Simulation summary

## PrH₃ (space group #58)
DFT-r2SCAN results
bulk elastic modulus: 79 GPa

## CrB-type VB (space group #63)
DFT-r2SCAN results
bulk elastic modulus: 288 GPa

## SrCuO₂ (space group #131)
r2SCAN+U results
bulk elastic modulus: 125 GPa

## corundum-type Cr₂O₃
r2SCAN+U results
bulk elastic modulus: 233 GPa
expt.: bulk modulus = 233.9 GPa (α-Al2O3 type (trigonal), single crystal, 293 K, adiabatic, Hill average, ultrasonic pulse)